Calculated properties

* gas-phase reaction TeH(NHMe) → Te + MeNH2: CCSD(T)//PBE0-D3(BJ) (remark: not checked against measurements; the products need a change of spin) ΔH^‡(298 K), single step 141.9 kJ mol⁻¹